When a silicon vacancy near the interface of SiO<sub>2</sub> with the (001) surface of relaxed Si<sub>0.5</sub>Ge<sub>0.5</sub> (3.3 Å into the Si0.5Ge0.5 from interface 2, at a site bonded to 2 Ge + 2 Si) is calculated with TASK (remark: one site in one model; a nearby site is lower; a lower state of another sort isn't counted; includes a wider rearrangement of the stack; the same calculation in HSE06 missed its lab check), the effective electron correlation energy, U_eff, of the defect in charge state 0 is 0.90 eV and the effective electron correlation energy, U_eff, of the defect in charge state -1 is 0.38 eV.
When Si on C's site near the interface of nitrided SiO2 on the polar faces of 4H-SiC (3.1 Å into the 4H-SiC from interface 2, the C face, (000-1), of 4H-SiC against nitrided SiO2, at a site bonded to 4 Si) is calculated with HISS (remark: one site in one model; not converged with the cell's size; a broken-symmetry spin state; the same calculation in HSE06 missed its lab check), the effective electron correlation energy, U_eff, of the defect in charge state +1 is 0.40 eV.